Simulation summary

crystal & case & theory & remark & result \\
\hline
aqueous hydrolysis of the Si-O bond of the silicon cluster model SiH(SiH$_3$)$_2$-OH & associative route in pure H₂O, 3 explicit waters in addition to the reactants & DLPNO-CCSD(T)/CBS//B3LYP-D4 plus ωB97M-V/SMD solvation & this method missed its lab check; the change with temperature is unreliable & lg(k/s⁻¹) per bond from Eyring theory in pure H2O at 80 °C -4.4; lg(k/s⁻¹) per bond from Eyring theory in pure H2O at 160 °C -2.9 \\
Si–C bond cleavage by aqueous F⁻ in the low-k organosilicate cluster model Si(OH)$_3$-CH$_3$ & microsolvated with 1 extra H2O, 1 mol·L⁻¹ etchant, associative (via adduct) & ωB97M-V/C-PCM//B3LYP-D4 & this method missed its lab check; the change with temperature is unreliable; B3LYP-D4 and ωB97M-V disagree, so the saddle may be misplaced; with so few waters the barrier may be far off & common logarithm of the transition-state theory (TST) rate per bond per second in 1 molar etchant at 80 °C -7.2 \\
reaction of the F⁻ anion with Zr(OH)$_3$–OZr(OH)$_3$ (model compound for ZrO$_2$) that cleaves the Zr–O linkage in water & 4 added explicit waters, c(etchant) = 1 mol/L, via initial addition of the new group to the metal & LC-ωPBE-D3(BJ)/SMD//B3LYP-D4 & this method missed its lab check; the change with temperature is unreliable; the metal has fewer neighbors than in many solids, so may react far more easily than its film; the metal may hold too few waters; ωB97M-V's barriers on metals are below measured ones; forms with a further bridge, which can be much lower, were left out & common logarithm of the transition-state theory (TST) rate per bond per second in 1 molar etchant at 80 °C 4.8 \\
O–O-preserving pathway for Ti–N cleavage by H$_2$O$_2$(aq) in a TiF$_3$-NH$_2$ cluster representing the oxidized surface of titanium nitride & 3 added explicit waters, c(etchant) = 1 mol/L, via initial addition of the new group to the metal & r²SCAN-D4/SMD//B3LYP-D4 & this method missed its lab check; the change with temperature is unreliable; the metal has fewer neighbors than in many solids, so may react far more easily than its film; the metal may hold too few waters; ωB97M-V's barriers on metals are below measured ones & common logarithm of the transition-state theory (TST) rate per bond per second in 1 molar etchant at 80 °C 6.7 \\